DFT results

Formula & Symmetry & Theory & Calculated minimum direct band gap [eV] \\
\hline
AsH & Cm & HSEsol & 0.911 \\